First-principles data

formula  symmetry  method  remark  ΔH_mix relative to TiTa2MoSi8 (Pmm2) and TiV2MoSi8 (Pmm2) [meV/atom]
TiTaVMoSi8  Pmm2, orthorhombic  PBE  doubtful: the cell and its end members may not have kept one structure  2.106